r2SCAN+rVV10 run on α-cristobalite SiO2(101) with 4.9 single silanols per nm², band of the torsion of OH bonded to Si (2 modes per cell) at the reacting site before the step Hf-O-H* + SiCl4 → Hf-O-SiCl3* + HCl (earlier: HfCl4 binds at O-H and loses Cl as HCl, then H2O replaces the grafted group's Cl with OH, releasing HCl (three times)), 1.6 nm² cell finished: proportion of the band due to the named motion = 53 %